tungsten triselenide (WSe3) (space group Pm-3m), under biaxial strain of +2.4% in the (001) plane, other dimensions fixed by r²SCAN+SOC -> average of the two in-plane principal stresses (tension taken as positive) 4.078 GPa